## planar-constrained hexagonal h-AlN with 16.7% of the cations replaced by Ca and 16.7% by Si, lattice-matched in plane to wurtzite (0001), biaxially strained by +3%, one SQS supercell (Al32Ca8Si8N48)
r2SCAN+rVV10 results
V per cation: 20.62 Å³
axial ratio c/a: 1.355
σ∥ (mean in-plane stress, tensile positive): -10.7 GPa